With r2SCAN, we obtain for calcium nickel germanide (CaNiGe2) in Cmcm a compression modulus of 85 GPa.